Compound; Symmetry; Functional; Result
Y2In2AlN5; R-3m; DD-PBE0; calculated direct band gap 2.512 eV
ScZrAl; I4mm; PET-OMat-S (machine-learned potential); bulk elastic modulus 78 GPa